{"compound": "amorphous InGaZnO4", "system": "O atom (neighbours Ga at 1.83 Å (which has 4 O), Zn at 1.87 Å (4 O), In at 2.18 Å (6 O)), defect-free, quenched sample 2, 1 eV broadening, energy scale calibrated to ZnO's measured peak", "method": "r2SCAN with a full core hole", "remark": "not checked against measurements; a learned potential made the glass", "maximum cross-section σ_max of the 1st of 4 O K-edge absorption peaks [Mb]": 0.77, "O K-edge XAS peak cross-section (peak 2 of 4) [Mb]": 1.04, "photoabsorption cross-section σ at the 3rd of 4 O K-edge peaks [Mb]": 0.43, "photoabsorption cross-section σ at O K-edge peak 4 of 4 [Mb]": 0.41}